Simulation summary

formula; symmetry; system; functional; P vibrational energy ħω (lowest of three modes, frozen host lattice) [meV]; second-lowest of the three local vibrational mode energies of P (host atoms fixed) [meV]; vibrational quantum hν of P in a rigid host (stiffest of three modes) [meV]
TiSi; Pnma; phosphorus interstitial (P_i), another low-energy site, P with 4 Ti and 2 Si neighbors, 1.85 Å from the nearest ideal Ti lattice position; r2SCAN; 34; 51; 63
IrSi; Pnma; V_Ir–P complex, P–Ir coordination number 5, V_Ir rearranged to V_Si + Si_Ir; r2SCAN; 33; 50; 51